Simulation summary

We ran r2SCAN+rVV10 with HSE06 band edges on a film of V₂MoO₈(010) on InSe(0001) [P6₃/mmc] and found that its VBM of V₂MoO₈ relative to InSe is -1.85 eV and its CBM of V₂MoO₈ relative to InSe is -1.02 eV.
We ran DFT-HSE06 on a film of CuBr(110) on AlInP₂(100) [zincblende (110)] (remark: not checked against measurements) and found that its VBM of CuBr relative to AlInP₂ is -0.15 eV and its CBM of CuBr relative to AlInP₂ is -0.15 eV.